Compound, Symmetry, System, Functional, Work function [eV]
In9Mg2Sr3, Immm, (103) facet, r²SCAN, 3.7